Task: estimate the r2SCAN result for monoclinic Rb2SiS3 (space group #12).
Answer: D_calc 2.72 g/cm3, signed distance to the hull of all other phases (positive above) -39 meV per atom and E_coh 3.81 eV per atom

Q: What does r2SCAN give for AlTiN2 (space group R-3m)?
A: The relative spread of the superconducting gap over the Fermi surface (r2SCAN, with any SOC correction) is 37 %, the clean-limit London penetration depth is 46 nm, the clean-limit coherence length (r2SCAN, with any SOC correction) is 215 nm, the λ⟨ω²⟩ (r2SCAN, with any SOC correction) is 909 meV² and the Allen-Dynes logarithmic average frequency ω_ln (r2SCAN, any SOC correction included) is 35.2 meV.

Task: estimate the Meep, on r²SCAN with the gap of HSE06 result for monoclinic K6Ti2O7 (space group #14).
Answer: flat-lens zone efficiency η under 532 nm illumination 13 %

Task: estimate the r2SCAN result for monoclinic TlMn2S4 (space group #10).
Answer: D_calc 4.63 g/cm3, signed distance to the hull of all other phases (positive above) 4 meV per atom, E_coh 3.66 eV per atom and electronic DOS g(E_F) 0.40 per eV per atom

Task: estimate the r2SCAN result for Cu2Al2Te3S (space group C2).
Answer: D_calc 4.99 g/cm3, signed distance to the hull of all other phases (positive above) 35 meV per atom and E_coh 3.62 eV per atom

Q: What does harmonic phonons in HSE06 (as a correction to r²SCAN's) give for dolomite-type SrSn(BO3)2 (space group R-3)?
A: The HSE06 mean phonon frequency ⟨ω⟩ is 522 cm^-1, the vibrational zero-point energy (ZPE) with the HSE06 hybrid functional is 97.1 meV per atom, the HSE06 frequency of the lowest cell-doubling zone-boundary mode (imaginary modes shown as negative) is 62 cm^-1 and the maximum phonon frequency (HSE06) is 1410 cm^-1.

Task: estimate the r²SCAN+U result for monoclinic SrCoRuO5 (space group #15).
Answer: D_calc 5.29 g/cm3 and signed distance to the hull of all other phases (positive above) 37 meV per atom

Q: What does HSE06 give for HgCd2Te2Se (space group Cmc21)?
A: The calculated lowest direct bandgap is 1.01 eV.

Q: What does vdW-DF-cx give for trigonal GeSb4Se7 (space group #164)?
A: The calculated band-gap energy is 0.0 eV.

Q: What does r²SCAN+U give for hexagonal BaSr3Mn4O12 (space group #187)?
A: The atomic volume is 12 A^3/atom.

Task: estimate the r²SCAN+rVV10 result for a (001) slab of monoclinic BaPd2S3 (space group #11).
Answer: γ_surf 0.7 J/m2

Task: estimate the r2SCAN result for tetragonal BiSc4Te3 (space group #139).
Answer: ΔH_f -1.2 eV per atom

Q: What does r2SCAN give for hexagonal HfVP (space group #189)?
A: The net spin moment is 0.4 Bohr magnetons per atom.

Q: What does r2SCAN give for Sc2Co3Ga5 (space group Ibam)?
A: The shear modulus is 61 GPa and the Young modulus is 158 GPa.

Q: What does r²SCAN+rVV10 give for tetragonal RbNaSnTe5 (space group #140)?
A: The net spin moment is 0.0 Bohr magnetons per atom.

Q: What does r2SCAN give for Cd3Al2Ge3O12 garnet?
A: The bulk elastic modulus is 161 GPa.

Q: What does r²SCAN+rVV10 give for trigonal InGeTe3 (space group #162)?
A: The D_calc is 5.90 g/cm3, the signed distance to the hull of all other phases (positive above) is -24 meV per atom and the E_coh is 3.09 eV per atom.

Task: estimate the G0W0@PBEsol result for rhombohedral Pt3Ag2 (space group #166) (start: PBEsol).
Answer: PBEsol+G0W0 quasiparticle lifetime of electrons 2 eV above the Fermi level 6.6 fs, electron λ_inel (2 eV, G₀W₀ on PBEsol) 8.3 nm, G0W0/PBEsol hot-hole lifetime at 2 eV 3.1 fs, hole λ_inel (2 eV, G₀W₀ on PBEsol) 1.1 nm and electron λ_inel (5 eV, G₀W₀ on PBEsol) 2.87 nm

Q: What does r2SCAN give for a (221) slab of cubic Mo3Pd2N (space group #213)?
A: The γ_surf is 2.5 J/m2.

Q: What does HSE06 give for orthorhombic BaCdGeSe4 (space group #40)?
A: The calculated band-gap energy is 2.5 eV.
In experiments on BaCdGeSe4 (orthorhombic), the band gap is 1.77 eV.

Task: estimate the r²SCAN, without spin-orbit coupling, averaged at 300 K, over all directions result for YAlCO (space group P63mc).
Answer: avg. m_h* 0.97 m_0

Task: estimate the r²SCAN+U result for tetragonal CuFeGa4O8 (space group #119).
Answer: bulk elastic modulus 192 GPa

Q: What does r2SCAN give for tetragonal Ca4OF6 (space group #137)?
A: The D_calc is 3.05 g/cm3, the signed distance to the hull of all other phases (positive above) is 26 meV per atom and the E_coh is 5.53 eV per atom.

Task: estimate the r²SCAN+U result for trirutile Ta2VO6.
Answer: calculated Kane energy at the minimum direct band gap 0.00 eV, calculated blueshift of the optical absorption onset from the electronic band gap 0.21 eV, birefringence at 589 nm 0.644 and refractive index n (λ = 589 nm) 2.13

Q: What does r²SCAN+rVV10 give for the (110) surface of HfCu (space group P4/nmm)?
A: The γ_surf is 2.1 J/m2.

Task: estimate the Meep, on r²SCAN result for PdAl (space group P213).
Answer: extinction ratio of the wire grid at 365 nm 28.8 dB and wire-grid polarizer transmittance at 365 nm 66 %

Task: estimate the r2SCAN result for tetragonal MgHfN2 (space group #141).
Answer: r2SCAN high-frequency relative permittivity 7.45

Task: estimate the r2SCAN result for a (110) slab of orthorhombic Nb2CuSi2 (space group #71).
Answer: vacuum work function 4.5 eV

Task: estimate the Meep, on r²SCAN with the gap of HSE06 result for monoclinic CuMgS3 (space group #15).
Answer: extinction ratio of the wire grid at 365 nm 10.4 dB and wire-grid polarizer transmittance at 365 nm 77 %

Task: estimate the r2SCAN result for Sr2Bi2Te5 (space group P-3m1).
Answer: bulk elastic modulus 24 GPa

Task: estimate the Ziman's formula (on r²SCAN's electron-phonon coupling, with PBEsol's spin-orbit correction) result for orthorhombic ZrCuSn (space group #62).
Answer: temperature coefficient of the phonon-limited resistivity at 300 K (r2SCAN, with any spin-orbit correction) 0.355 % per K

Q: What does r2SCAN give for the (10-2) surface of LaSc3Te6 (space group P21/m) (remark: perhaps lowered by a distortion)?
A: The γ_surf is 0.5 J/m2.